Simulation summary

Calculations on the B_C-S_C complex in 4H-silicon carbide (4H polytype, charge +1, on the C site with 4 Si at 1.89 Å and the C site with 4 Si at 1.88 to 1.90 Å, atom: B with 4 Si at 1.87 to 1.92 Å, part of the defect) with r2SCAN ΔSCF (remark: such values missed their lab check, which had only other elements) yield a B 1s core-level binding energy shift relative to substitutional B on the Si site in charge state -1 of -3.00 eV, a B 1s initial-state CLS vs. B_Si (q = -1) of -2.76 eV and a final-state relaxation contribution to the B 1s BE shift (reference: B on the Si sublattice at charge -1) of -0.24 eV.
With PBEsol ΔSCF on r2SCAN geometries, we obtain for the B_Al-S_N complex in wurtzite aluminum nitride (charge +1, atom: B with 3 N at 1.60 Å and 1 S at 2.06 Å, part of the defect) (remark: such values missed their lab check, which had only other elements) a B 1s core-level binding energy shift relative to substitutional B on the Al site in charge state 0 of 0.47 eV.
Calculations on C on B's site next to C on N's site in BN (F-43m) (charge 0, atom: B with 3 N at 1.57 to 1.58 Å and 1 C at 1.58 Å, 1.6 Å from the defect) with PBEsol ΔSCF on r2SCAN geometries (remark: such values missed their lab check, which had only other elements) yield a B 1s XPS chemical shift relative to the defect-free host of -1.10 eV.
Calculations on a B atom (bonded to 3 F, and to F of the surface) of intact adsorbed BF3 on HfO₂(-111) (monoclinic, fluorinated, F coverage 18.3 nm⁻²) (coverage 0.76 per nm²) with HSE06 ΔSCF on r2SCAN+rVV10 geometries (remark: not checked against measurements; the surface is metastable, as it has a lower form; a bond of the surface opens) yield a B 1s binding energy shift relative to B bonded to 3 F in gas-phase BF₃ of -1.32 eV.
Calculations on a B atom (in B2H5; bonded to 4 H and B) of the adsorbed product of the step B2H6 → H* + B2H5* (B2H6 dissociates at its B-H bond) on pristine W(110) (coverage 0.88 per nm²) with PBEsol ΔSCF on r2SCAN+rVV10 geometries (remark: not checked against measurements; the product may have lower forms) yield a work-function-corrected B 1s BE shift (adsorbate-free surface Φ added) relative to B bonded to 4 H and B in gas-phase B₂H₆ of -3.51 eV.
With HSE06 ΔSCF on r2SCAN+rVV10 geometries, we obtain for a B atom (bonded to 3 F, and to N of the surface) of intact adsorbed BF3 on bare GaN(10-10) (coverage 1.01 per nm²) (remark: not checked against measurements; partly dissociated, with a bond stretched by over 18%) a B 1s binding energy shift relative to B bonded to 3 F in gas-phase BF₃ of -4.69 eV.
Calculations on a B atom (in B2H6; bonded to 4 H, and to La of the surface) of reacted B2H6 (rearranged) on bare hexagonal La₂O₃(0001) surface (coverage 0.83 per nm²) with PBEsol ΔSCF on r2SCAN+rVV10 geometries (remark: not checked against measurements; other products may be lower; a little less sure, as it converged slowly) yield a BE(B 1s) − BE(B 1s, B bonded to 4 H and B in B₂H₆ gas) of -3.92 eV.
Calculations on a B atom (in BH3; bonded to 3 H, and to 2 Si of the surface) of reacted BH3 (inserted into a surface Si-Si bond) on Si(100)-(2×1), with one Cl on each dimer atom (coverage 0.85 per nm²) with r2SCAN ΔSCF on r2SCAN+rVV10 geometries (remark: not checked against measurements; other products may be lower) yield a B 1s binding energy shift relative to B bonded to 3 H in gas-phase BH₃ of -4.07 eV, an initial-state term of ΔEB(B 1s) relative to B attached to 3 H in BH₃ gas of -0.02 eV and a final-state relaxation contribution to the B 1s chemical shift from boron bonded to 3 hydrogen atoms in the free BH₃ molecule of -4.05 eV.
With PBEsol ΔSCF on r2SCAN+rVV10 geometries, we obtain for a B atom (bonded to 3 Cl, and to N of the surface) of intact adsorbed BCl3 on bare β-Si₃N₄ (10-10) surface (coverage 0.76 per nm²) (remark: not checked against measurements; at best metastable, as a reacted form is lower; a bond of the surface opens; less sure, as electrons probably drifted into a level that the hole pulls down) a B 1s binding energy shift relative to B bonded to 3 Cl in gas-phase BCl₃ of 0.17 eV.